Calculated properties

We ran DFT-LDA on monoclinic PdSnS4 (space group #10) and found that its computed widest band gap in the vicinity of the Fermi level is 0.253 eV and its computed energy of the lowest unoccupied state relative to the highest occupied state is 0.253 eV. When the (001) surface of NaCdAs (space group Pnma) (4.0 Å film) is calculated with SG4, the electron affinity χ is 2.4 eV. We ran SevenNet-l3i5 (machine-learned potential) on the (10-10) surface of UHg2 (space group P6/mmm) (17.6 Å film) and found that its surface energy is 0.9 J/m^2. When a neutral Ir vacancy in cubic IrPt3 (space group #221) (32-atom cell) is calculated with HSE06 hybrid DFT, the average DOS within approximately ±0.4 eV of the Fermi level is 1.040 states/eV per atom. We ran MACE-MPA-0 (machine-learned potential) on a neutral Mg-on-Co antisite in Mg2CoZn3 (space group R-3m) (24-atom cell, from the pure elements) and found that its formation energy is 0.6 eV. When a neutral Ga vacancy (site 2 of 8) in trigonal ordered GaP0.875As0.125 (space group #156) (48-atom cell) is calculated with WC (remark: doubtful), the computed widest band gap in the vicinity of the Fermi level is 0.623 eV. We ran DFT (PBEsol) on the (010) facet of monoclinic MnFeS3 (space group #11) (9.7 Å film) (remark: doubtful) and found that its magnetization M is 0.3 Bohr magnetons per atom. We ran HSE06 hybrid DFT on the (001) facet of monoclinic ScAu8Ga2 (space group #12) (13.0 Å film) and found that its average DOS within approximately ±0.2 eV of the Fermi level is 0.271 states/eV per atom.